First-principles data

Formula; Space group; Case; Theory; Remark; Result
MgO; Fm-3m; N on O's site next to a vacancy of Mg, charge 0, spin 1/2, about Cs symmetry, nucleus: Mg with 5 O at 2.01 to 2.09 Å, 2.82 Å from the atom with the most spin; r2SCAN on HSE06 geometries; this charge is never the stable one; "²⁵Mg quadrupolar coupling constant CQ 9.52 MHz; Voronoi spin population of the atom 0.007 electrons"
wurtzite AlN; P63mc; Ca_{Al}-Mg_{Al} pair, charge 0, spin 1, about Cs symmetry, nucleus: Mg with 4 N at 2.00 to 2.06 Å, part of the defect, 3.3 Å from the atom with the most spin; DD-PBE0 on HSE06 geometries; the ground state is unsure; "²⁵Mg quadrupolar coupling constant CQ 8.40 MHz; Voronoi spin population of the atom -0.002 electrons"
wurtzite ZnO; P63mc; Ag_{Zn}-Mg_{Zn} pair, charge 0, spin 1/2, about C1 symmetry, nucleus: Mg with 4 O at 1.92 to 1.96 Å, part of the defect, 3.37 Å from the atom with the most spin; HSE06; -; "²⁵Mg quadrupolar coupling constant CQ -2.82 MHz; ηQ 0.63; Voronoi spin population of the atom -0.002 electrons"
h-BN; P63/mmc; Mg on B's site, at the measured lattice, charge +1, spin 1, about C3v symmetry, nucleus: Mg with 4 N at 1.99 to 2.11 Å, part of the defect, 1.99 Å from the atom with the most spin; HSE06; -; "²⁵Mg quadrupolar coupling constant CQ -12.1 MHz; ηQ 0.00; Voronoi spin population of the atom -0.003 electrons; s-orbital spin population in the atom's PAW sphere -0.006 electrons; atomic p spin population ρp (PAW sphere) -0.001 electrons; atomic d spin population ρd (PAW sphere) 0.006 electrons"